Be4Zn3CdS2Te6 (Fmm2) was studied in HSE06, where its energy of mixing from Be2Cd2STe3 and Be2Zn2STe3 in the Pmm2 structure equals 5.346 meV/atom.